Calculated properties

With DFT (PBEsol), we obtain for a (11-20)-oriented MnNiTe2 surface (R-3m) (d_slab = 3.8 Å) (remark: doubtful) an electron work function of 4.7 eV. In experiments on the (001) surface of Fe (Im-3m), the work function is 4.4 eV ((001) face, approximate value). With AM05, we obtain for the (001) surface of bcc Fe (Im-3m) (8.4 Å film) an electron work function of 3.6 eV. Calculations on the (101) surface of RuCuAl4 (P4/mmm) (13.4 Å film) with DFT (PBEsol) yield an electron work function of 4.4 eV. Calculations on the (010) surface of HfTaCrN3 (Imm2) (8.7 Å film) with AM05 yield an electron work function of 2.8 eV. With DFT (PBE), we obtain for a slab model of the (110) surface of PtNiSi2 (t ≈ 9 Å, outermost Ni atoms replaced with Co) an electron work function of 4.8 eV. With r2SCAN+SOC, we obtain for a (11-20)-oriented Au2CuSn3 surface (R-3c) (d_slab = 11.1 Å) an electron work function of 4.5 eV. Calculations on a (11-20)-oriented TiNbC surface (P3m1) (d_slab = 7.7 Å) with DFT (PBE) yield an electron work function of 3.3 eV. With DFT (PBE), we obtain for the (001) surface of W2MoSi6 (C222) (13.3 Å film) an electron work function of 4.3 eV. With MS2, we obtain for the (10-10) surface of LiC6 (P6/mmm) (3.7 Å film) an electron work function of 6.3 eV. Calculations on a (11-20)-oriented TiNiSi4 surface (R-3m) (d_slab = 3.6 Å) with DFT (PBEsol) yield an electron work function of 4.3 eV. Calculations on a 2D sheet of Ge2BiSb3Te8 (Pm) (2-layer stack) with DFT-LDA (remark: doubtful) yield an electron work function of 5.2 eV. In the lab, Au (fcc, Fm-3m) shows a work function of 5.22 eV (single crystal, (100) face). Calculations on the (100) surface of Au (I4/mmm) (5.1 Å film) with RPBE yield an electron work function of 4.7 eV. Calculations on a 2D sheet of CuScAsCl (R3m) (thickness 1 layer) with DFT (r2SCAN) (remark: doubtful) yield an electron work function of 3.6 eV. With DFT-LDA, we obtain for a slab model of the (010) surface of PdSn (film thickness ~8 Å) an electron work function of 4.6 eV. Calculations on a 2D sheet of 1T'-TaTe2 (C2/m) (thickness 1 layer) with r2SCAN+D3(BJ) yield an electron work function of 4.9 eV. Calculations on a (010)-oriented NbW2Mo2 surface (Cm) (d_slab = 6.8 Å) with DFT (PBE) yield an electron work function of 4.7 eV. With WC, we obtain for a (100)-oriented PdNiSi2 surface (P2_1) (d_slab = 13.6 Å) an electron work function of 4.8 eV. With DFT (PBE), we obtain for a (110)-oriented TiWRh2 surface (P4/mmm) (d_slab = 9.8 Å) an electron work function of 4.2 eV. With DFT (PBEsol), we obtain for the (110) surface of TaNiSi (F-43m) (7.9 Å film) an electron work function of 4.9 eV. With DFT (PBEsol), we obtain for the (111) surface of L12 PdAu3 (Pm-3m) (4.7 Å film) an electron work function of 5.6 eV. With WC, we obtain for a neutral germanium vacancy (V_Ge) in a sheet of GeSb2SeTe3 (supercell size: 28 atoms) (remark: doubtful) an electron work function of 5.2 eV. Calculations on a (110)-oriented CsCl-type LiPb surface (d_slab = 7.4 Å) with r2SCAN+D3(BJ) yield an electron work function of 4.0 eV. With DFT (r2SCAN), we obtain for a (11-20)-oriented B2NP surface (R3m) (d_slab = 4.3 Å) an electron work function of 5.6 eV. Calculations on the (111) face of awaruite (Ni3Fe) (d_slab = 4.1 Å) with vdW-DF-C09 yield an electron work function of 5.0 eV. Calculations on a (11-20)-oriented HfZrC2 surface (P-6m2) (d_slab = 8.3 Å) with PW91 yield an electron work function of 2.9 eV. Calculations on a slab model of the (110) surface of AlAs (t ≈ 14 Å, outermost As atoms replaced with N) with DFT-LDA yield an electron work function of 4.8 eV. With WC, we obtain for arsenic replacing tellurium (As_Te) in a sheet of HfSeTe (8.33% As substitution) an electron work function of 5.0 eV. With DFT (PBE), we obtain for a (110)-oriented Re2AlB2 surface (Cmmm) (d_slab = 11.7 Å) an electron work function of 4.8 eV. Calculations on a (110)-oriented PdNiGeSi surface (Pmm2) (d_slab = 4.6 Å) with DFT (PBE) yield an electron work function of 4.6 eV. Calculations on the (110) surface of Co2ZnSn (P4/mmm) (6.4 Å film) with DFT (PBE) yield an electron work function of 4.6 eV. With DFT (PBEsol), we obtain for a slab model of the (311) surface of Sr (t ≈ 8 Å, outermost Sr atoms replaced with Ca) an electron work function of 2.7 eV. Calculations on a (11-20)-oriented Ti2N surface (R-3m) (d_slab = 7.5 Å) with DFT (PBE) yield an electron work function of 3.1 eV.